Calculated properties

crystal; system; method; result
N–Bi pair (neutral atoms, isolated); lowest electronic state found, positive when Bi carries the partial positive charge; scalar-relativistic r²SCAN; "dipole moment with the atoms 0.5 Å apart 2.41 D; dipole moment with the atoms 0.6 Å apart 3.23 D; dipole moment with the atoms 0.7 Å apart -0.60 D; dipole moment with the atoms 0.8 Å apart -0.94 D; dipole moment with the atoms 0.9 Å apart -0.85 D; dipole moment with the atoms 1 Å apart -1.89 D"
Fe–Hg pair (neutral atoms, isolated); lowest electronic state found, positive when Hg carries the partial positive charge; scalar-relativistic r²SCAN; "dipole moment with the atoms 2.4 Å apart 0.46 D; dipole moment with the atoms 2.6 Å apart 1.10 D"